First-principles data

| Compound | Symmetry | Method | Compression modulus [GPa] |
|---|---|---|---|
| YRhSb | F-43m | PET-OMat-S (machine-learned potential) | 97 |